DFT results

compound	symmetry	system	method	remark	conduction band minimum below the vacuum level [eV]
KHg2AlS4	I222	(001)-oriented surface, 12.7 Å film	r2SCAN meta-GGA	-	4.0
TbAgTe2	P-421m	(001)-oriented surface, 9.4 Å film	DFT (PBEsol)	not the ground state	4.9
MgCd2SSe2	Cmc21	(010)-oriented surface, 3.6 Å film	HSE06 hybrid DFT	-	3.2
HfSn4S9Se	-	sheet	HSE06 hybrid DFT	-	5.4
Sr2ZnO2I2	-	nitrogen dopant on an oxygen site in a sheet, 1 in 8	HSEsol	-	5.1
YScO3	R-3	(10-11)-oriented surface, 4.5 Å film	r2SCAN meta-GGA	-	1.0
Cs3H2F	I4/mmm	(110)-oriented surface, 12.2 Å film	HSE06 hybrid DFT	-	0.6
Li2HCl	R-3m	(11-20)-oriented surface, 11.6 Å film	HSE06@PBE	-	1.5
UO2F2	-	free-standing 2D crystal	PBEsol+U	-	5.0
CuInSTe	Cc	(010) surface, 12.4 Å film	HSE06 hybrid DFT	-	3.9
cubic Rb3Bi	Fm-3m	(110)-oriented surface, 6.3 Å film	DFT (PBEsol)	-	2.1
TlCuZrSe3	Cmcm	(110)-oriented surface, 7.4 Å film	HSE06 hybrid DFT	-	3.6